Simulation summary

DFT (PBEsol) gives PbFCl-type lanthanum fluoride selenide in P4/nmm a hole effective mass (harmonic mean over directions) of 0.455 mₑ, an isotropic shear modulus μ (Hill approximation) of 42.51 GPa, an E_VRH of 110.4 GPa, an elastic stiffness constant C11 of 145.9 GPa and an elastic stiffness constant C12 of 65.39 GPa.

r2SCAN meta-GGA gives Hf2N2S in P-3m1 (remark: without LO-TO splitting) a highest phonon wavenumber at q = 0 (without LO–TO splitting) of 628 cm-1.

evGW0@r2SCAN predicts that Mg3HgTe4 in P-43m has a calculated energy band gap of 2.39 eV.

r2SCAN+D3(BJ)-ATM predicts that CuAgGe2N2O2 in Pm has an average volume per atom of 13.8 Å³/atom.

RPA@r2SCAN gives LiNaMoO4 in I-4 a heat of formation of -2.12 eV atom⁻¹.

DFT (PBEsol) gives Cs2PoBrCl5 in I4mm (+3% biaxial strain parallel to (100), zero out-of-plane strain) a mean clamped-ion dielectric constant of 3.201 and a long-wavelength refractive index n_∞ averaged over polarisation directions of 1.789.

DFT (PBEsol) predicts that BaSeWO6 in P3 (remark: doubtful) has an ε(0) of 17.5.

HSE06 hybrid DFT predicts that Fe2Ni2Al in R-3m has an average volume per atom of 12.1 Å³/atom.

rev-vdW-DF2 gives Ta5Hg in P4/mmm (remark: without LO-TO splitting) a highest phonon wavenumber at q = 0 (without LO–TO splitting) of 153 cm-1.

DFT (PBEsol) predicts that TiCoPtGa in I-4m2 (external pressure of 4 GPa) has a lowest Γ-point phonon frequency excluding acoustic modes (imaginary reported as negative) of 136.7 cm-1.

r2SCAN+SOC predicts that NbW2Pt3 in P4/mmm has an average volume per atom of 15.5 Å³/atom.

rev-vdW-DF2 gives Ta4W in R-3m (remark: without LO-TO splitting) a highest phonon wavenumber at q = 0 (without LO–TO splitting) of 172 cm-1.